Calculated properties

a shorted capacitor of polar (Pca21) ZrO2 (001) between W(110) electrodes, 8 cation planes thick, bcc W strained to fit the film, abrupt single-domain model, polarization counted from cubic fluorite, with 1/2 O removed and 1/2 F added for each outermost cation at its top interface, polarized away from the top interface; RPBE on r2SCAN+rVV10 geometries (remark: not checked against measurements; includes any change in the interface's reconstruction); energy change from the stoichiometric interface (relative to O2 and F2 at 0 K, uncorrected) 0.23 eV per O replaced
fluorinated rutile GeO2(110), with 5.6 terminal F and 5.6 bridging F per nm², etch step *GeF + *O + HF(g) + HF(g) → *GeF-F + *O-H + HF(g) (HF splitting its H-F bond over GeF and O, with a second HF as the proton's relay), 1.07 nm² cell; RPBE//r2SCAN+rVV10 (remark: not checked against measurements; other bonds change too; sensitive to the slab's thickness); activation barrier relative to the adsorbed reactants 2.41 eV; ΔE‡ measured from the separated reactants 2.26 eV; reverse barrier height measured from the adsorbed product state 1.05 eV
gas-phase dissociative ionization e⁻ + Y(NMe2)2(OH) → Y(NMe2)(OH)⁺ + NMe2 + 2 e⁻; PBE0-D3(BJ)//ωB97X-D3(BJ) (remark: not checked against measurements); thermodynamic threshold (T = 0 K) 8.69 eV
Si(111), with one Cl on each top Si atom, etch step (*Si)3SiCl + H(g) → (*Si)2SiHCl + *Si• (H• breaking the Si-Si back bond), 1.15 nm² cell; r2SCAN+rVV10; zero-point energy correction to the pre-reaction adsorption energy 0.03 eV; ΔE_ZPE for the reaction, from isolated reactants to product 0.21 eV
2×1 reconstruction of clean Si0.75Ge0.25(001), band of the symmetric As-H stretch of AsH2 bonded to Si (one mode per cell) at the reacting site after the step AsH3(g) → AsH2* + H* (at the two atoms of one dimer (bare Si and bare Si)), 2.4 nm² cell; r2SCAN+rVV10 (remark: the product may have lower forms); mean bond length ⟨r⟩ of the stretching bonds 1.525 Å; Cartesian interatomic force constant along the bond 16.4 eV/Å²
InGaZnO4 (amorphous, low density, 5.24 g/cm³), O atom (bonded to 2 Ga and 1 Zn; 3.08 Å from the defect) at an O vacancy with one H 2.5 Å away (charge -1; as H on metal; the missing O was bonded to 2 In and 2 Zn; the metals nearest to the vacant site are In at 1.7 Å, Zn at 1.8 Å, In at 2.1 Å, Zn at 2.3 Å and Ga at 3.4 Å); r²SCAN (remark: not checked against measurements; a learned potential made the glass; it may ionize in a larger cell; metals trap two of the electrons, and in HSE06 such forms are almost never as stable as charge +1; without the cell's charged background, about 0.2 eV higher per unit of positive charge; with the core hole its sign may differ); O 1s binding energy shift in the initial-state approximation, relative to the O mean in the pristine film -0.03 eV; initial-state ΔBE(O 1s) vs. the same atom without the defect -0.05 eV
intermediate of the gas-phase protolysis Ru(Me-amd)2(CO)2 + HI → Ru(Me-amd)I(CO)2 + HMe-amd, singlet, whose only reacting bonds are the old Ru-N and the new H-N; HMe-amd: N,N'-dimethylacetamidine, Me-amd: N,N'-dimethylacetamidinate; ωB97X-D3(BJ); ruthenium–nitrogen distance for the bond that the reaction cleaves 2.13 Å; Ru–N Mayer BO (bond cleaved in the reaction) 0.84; hydrogen–iodine distance for the bond that the reaction cleaves 2.31 Å; H–I Mayer BO (bond cleaved in the reaction) 0.37; Ru-I internuclear distance for the bond formed in going from reactants to products 4.91 Å; Mayer bond order for the ruthenium–iodine bond established in the course of the reaction 0.03
C [Fd-3m, cubic], defect pair of substitutional nitrogen and substitutional tin, charge -1, Cs symmetry, local vibrational mode: the only one, an asymmetric C-N-C stretch; HSE06 at r2SCAN's lattice; harmonic vibrational wavenumber 1599 cm⁻¹
missing oxygen atom near the interface of o-HfO2(100) on a-SiO2, 3.3 Å into the amorphous SiO2 from interface 2, at a site bonded to 2 Si; HSE (remark: one site in one model; this method missed its lab check); one third of the trace of the 29Si hyperfine tensor A, atom with the most spin, charge state +1 -272.5 MHz
[Cr(SO4)(H2O)5]⁺ + SO4²⁻ ⇌ [Cr(SO4)2(H2O)4]⁻ + H2O (aq), ligand, in any protonation state: sulfate; PBE0-D3(BJ)/SMD//B3LYP-D4 with no outer waters (remark: the same calculation in ωB97M-V/SMD missed its lab check; the method's mean absolute error on like measurements is 10.0 log units); log10 of the association constant at 25 °C 15.4
short-circuited capacitor of tetragonal P4mm KNbO3(001) with Ru-terminated RuAl(001) electrodes, 16 cation planes thick, ending in NbO2 below and KO above, CsCl-type RuAl strained to fit the film, abrupt single-domain model; LDA on r2SCAN+rVV10 geometries (remark: not checked against measurements; the electrode is strained by up to 5.8%; sensitive to the k-mesh; carriers spilled into the film in r2SCAN+rVV10, so barriers and fields reflect a pinned band edge, not the interface; such voltages were far off in lab checks, mostly with the wrong sign); built-in potential at zero displacement field (top minus bottom electron barrier) -0.13 V
the aqueous cleavage of the Si-N bond of Si(OH)3-NHSiH3 (a cluster model of silicon nitride) by acid hydrolysis with H3O⁺, 1 further explicit water, etchant at 1 mol/L, associative path; DLPNO-CCSD(T)/CBS//B3LYP-D4 plus ωB97M-V/SMD solvation (remark: this method missed its lab check; with so few waters the barrier may be far off; ωB97M-V's Si-N barriers are far below those from measured etch rates); ΔG‡(25 °C, largest rise from reactants or any earlier minimum) 26.6 kJ/mol; log10 of the pseudo-first-order Eyring rate constant per bond in s⁻¹ at 25 °C and 1 mol/L etchant 8.1
wurtzite AlN, defect pair of a silicon atom occupying an aluminum lattice site and a vacant nitrogen site, charge -1, spin 1/2, about Cs symmetry, nucleus: Al with 3 N at 1.93 to 1.95 Å, 2.71 Å from the atom with the most spin, mean of 2 alike; PBEsol on HSE06 geometries (remark: the isotropic part lacks core polarization); ²⁷Al isotropic hyperfine coupling constant 296 MHz; ²⁷Al dipolar hyperfine coupling b (A∥ = a_iso + 2b) 16.4 MHz
second intermediate in the aqueous cleavage of the Si-H bond of Si(SiH3)F2-H (a cluster model of silicon) by NH2O⁻, 3 further explicit waters, etchant at 1 mol/L, associative path; at this point: adduct; B3LYP-D4/C-PCM; Si(central)–H(leaving) bond length 1.529 Å
interstitial Si near the interface of HfO2/SiO2 on Si(001), 0.4 Å into the amorphous SiO2 from interface 2, the first interface of SiO2 with HfO2, bonded to 3 O + 1 Si at charge +2, bonded to 3 O + 1 Si at charge 0; HISS (remark: one site in one model; one charge is only metastable; includes a wider rearrangement of the stack; not converged with the cell's size; the same calculation in HSE06 missed its lab check); ε(+2/0) − E_VBM, Si 1.72 eV
NbN [P-6m2], dissolved Au, rich limits set by the pure elements or spontaneous vacancies, ignoring other compounds; PBEsol on r2SCAN geometries (remark: the same calculation in r2SCAN missed its lab check); activation energy for Nb-vacancy-mediated diffusion at equilibrium under Nb-rich conditions, referenced to the most stable site 5.89 eV; equilibrium activation energy Q for diffusion via Nb vacancies in the N-rich limit, measured from its lowest-energy site 3.22 eV
gas-phase reaction Cr(CO)5(NH3) → Cr(CO)4(NH3) + CO; a collision-limit estimate on r2SCAN-D4//PBE0-D3(BJ) (remark: not checked against measurements); log10(k∞,max/s⁻¹) at 200 °C 0.1; log10(k∞,max/s⁻¹) at 300 °C 3.3; log10(k∞,max/s⁻¹) at 400 °C 5.6
wurtzite GaN [P63mc, hexagonal], defect pair of a calcium atom occupying a gallium lattice site and a beryllium interstitial defect, in its lowest form at each charge; r²SCAN (remark: not checked against measurements); relaxation volume in charge state +1 with the Fermi level at the valence band maximum 17.1 Å3; relaxation volume (charge state +1, electron reservoir at the CBM) 22.8 Å3; dΔE_f/dε for (001) in-plane biaxial strain (positive in tension), q = +1, εF = 0 at the VBM -350 meV/%; lowest slope of formation energy vs. tensile strain among defect orientations, uniaxial stress along [100], charge +1, Fermi level at the valence band maximum -138 meV/%; formation energy change per unit tensile strain under [100] uniaxial stress, highest value over orientations, q = +1, EF at the valence band maximum -79 meV/%
(2,4-dimethylpentadienyl)(ethylcyclopentadienyl)ruthenium adsorbed on bare RuO2(110), coverage 0.85 per nm², intact; r2SCAN+rVV10 (remark: partly dissociated, with a bond stretched by over 18%; the slab's magnetism is unchecked; the slab's magnetism is probably much exaggerated); sum of the net atomic Bader charges over the adsorbate 1.29 e
product complex of the gas-phase protolysis W((CH3)3CN)2(N(CH3)2)2 + CH3OH → W((CH3)3CN)2(N(CH3)2)(CH3O) + HN(CH3)2, singlet; ωB97X-D3(BJ); H-N internuclear distance for the bond formed in going from reactants to products 1.01 Å; Mayer bond order for the hydrogen–nitrogen bond established in the course of the reaction 0.95
elementary step HCOOH* + Br* ⟶ HCOO* + HBr* on Br-precovered Mo(321) at 6.3 Br per nm², 1.11 nm² cell; rev-vdW-DF2 (remark: not checked against measurements); reaction energy relative to isolated adsorbed species, without coadsorbate interactions 1.02 eV
H-covered Ge(110), reaction Ga(CH3)3(g) + H* → Ga(CH3)2* + CH4(g) (exchange with a surface group; the two bonds swap partners) at a surface Ge atom, 1.36 nm² cell; transition-state theory on RPBE//r2SCAN+rVV10 (remark: not checked against measurements); base-10 logarithm of the per-site rate (s⁻¹, per free site) of barrier crossing from the gas at 1 Torr and 300 °C -13.1; base-10 logarithm of the per-site rate (s⁻¹, per free site) of barrier crossing from the gas at 1 Torr and 400 °C -11.1; base-10 logarithm of the per-site rate (s⁻¹, per free site) of barrier crossing from the gas at 1 Torr and 500 °C -9.7
amorphous InGaO_x (In/Ga = 1/2), O atom (neighbours Ga at 1.86 Å (which has 4 O), Ga at 1.88 Å (5 O), In at 2.10 Å (5 O)), defect-free, quenched sample 1, 1 eV broadening, energy scale calibrated to ZnO's measured peak; r2SCAN with a full core hole (remark: such values missed their lab check; a learned potential made the glass); oxygen K-edge photoabsorption onset (defined by σ reaching 0.25 Mb) 531.97 eV; centroid energy of the O K-edge absorption spectrum between 528 and 548 eV 539.06 eV; photon energy of the 1st of 4 absorption maxima at the oxygen K edge 534.1 eV; photon energy of O K-edge absorption peak 2 of 4 536.0 eV; O K-edge absorption peak energy (3rd of 4 peaks) 539.1 eV; position of the 4th of 4 absorption peaks at the O K edge 541.7 eV
initially bare tetragonal SrTiO3(001), TiO2-ended, after replacing 2.5 O per nm² by 2 Br each, 1.21 nm² cell; r2SCAN+rVV10 (remark: a rebuilt layer, which a real surface needn't reach); Q_Bader (mean) of added Br bound to 2 Ti -0.60 e; average Br-Ti distance for added Br with 2 bonded Ti neighbors 2.634 Å
monoclinic ZrO2 [P21/c], Os on Zr's site, charge -1, spin 1/2, about C1 symmetry, nucleus: O with 3 Zr at 2.14 to 2.29 Å and 1 Os at 2.21 Å, 2.21 Å from the atom with the most spin; r2SCAN on HSE06 geometries; ¹⁷O CQ -2.44 MHz; spin density integrated over the atom's Voronoi cell 0.017 electrons
isolated MgO(100) slab of 7 cation planes built from the B1 (Fm-3m) phase, 3×3 cell, bare, doped with 1 Ba for Mg per 79 Å² cell, dopants in the middle layers; r2SCAN+rVV10 (remark: not checked against measurements); solution energy (taking up rock-salt BaO and giving off rock-salt MgO) 5.637 eV per Ba; absolute change in vacuum-level offset upon doping 0.00 eV
second transition state in the aqueous cleavage of the Si-H bond of Si-H on the dimer of a nine-atom cage cut from Si(100) and capped with H (a cluster model of silicon) by HF2⁻ with NH4⁺, 3 further explicit waters, etchant at 1 mol/L, its parts already together, associative path; at this point: Si-H breaks and H transfer; B3LYP-D4/C-PCM; Si(central)–H(leaving) bond length 1.827 Å; imaginary frequency (absolute value) 363 cm⁻¹
substitutional Co on the Si sublattice at the Σ9 (221)[1-10] symmetric tilt boundary in fluorite CoSi2, 0.79 solute atoms per nm²; DFT-LDA (remark: a lower, rearranged form isn't counted; the functionals differ on the solute's moment); Co solute magnetic moment 0.00 μB
reaction Ru(acac)2(CO)2* + H* → Ru(acac)(CO)2* + Hacac* on Al/Ru-terminated RuAl(110), Hacac: acetylacetone (enol), acac: acetylacetonate; RPBE//rev-vdW-DF2 (remark: the saddle is only one stage's, and another may be higher; DFT didn't follow the whole path); ΔE‡ from the separately adsorbed reactants 1.79 eV
gas-phase addition WOF4 + SiCl(CH3)3 → W(Si(CH3)3(O))ClF4; r2SCAN-D4//ωB97X-D3(BJ) (remark: not checked against measurements); Δ‡H at 298 K (singlet PES, referenced to separated reactants) 73.0 kJ/mol
Si3N4/Si(111), N atom (bonded to 1 H at 1.01 Å and 2 Si at 1.67 to 1.72 Å; 5.7 Å from the defect's centre; 1.5 Å into the amorphous Si3N4 from the interface) at an N vacancy (charge 0; spin moment 1 μB; 1.2 Å into the amorphous Si3N4 from the interface) in a stack; r2SCAN ΔSCF on HSE06 geometries (remark: atoms' shifts narrowly missed their lab check; one small model of the interface; the mean of any spin-split line); N 1s core-electron binding energy shift (ΔCEBE), zeroed at the interior average of the amorphous Si3N4 film without the defect 0.12 eV
amorphous GaZnO_x (Ga/Zn = 1/1), Zn atom (with a share of the trapped electrons; neighbours O at 1.98, 1.98 and 2.28 Å; nearest metal Ga at 2.38 Å; 2.39 Å from the defect) at interstitial H (charge -1; as a hydroxyl; nearest metals Ga at 2.3 Å, Zn at 2.4 Å, Zn at 2.6 Å, Zn at 2.7 Å and Zn at 2.9 Å); r²SCAN (remark: a learned potential made the glass; metals trap two of the electrons); change in atomic-sphere s occupancy Δns (same atom, with the defect minus without) 0.08